Simulation summary

compound & theory & longest Ir-C bond length within the adsorbate [Å] \\
\hline
Ir(CH3C(O)CC(CH3)O)(CO)2* on Ir(111) & rev-vdW-DF2 & 2.05 \\